Calculated properties

| formula | space group | case | method | remark | result |
|---|---|---|---|---|---|
| chalcopyrite ZnSnAs2 | - | substitutional Sc impurity at the Sn site (ScSn), 1 in 10 | OFR2 | doubtful: it includes the strain energy of another functional's geometry | ΔE_sub -0.89 eV |
| HfNbTi3C5 | I4mm, #107 | substitutional Zr impurity at the Hf site (ZrHf), 1 in 5 | MVS | - | density of states N(E) averaged over approximately E_F ± 0.4 eV 0.200 states/eV per atom |
| YSc3Al2N6 | Cm | - | HSE | - | avg. distance from Sc to its 6 NNs 2.231 Å; avg. distance from Y to its 6 NNs 2.309 Å |
| Ni3Sb(111) surface | Pm-3m, #221 | 6.4 Å film | GGA-PBEsol | - | work function Φ 4.65 eV |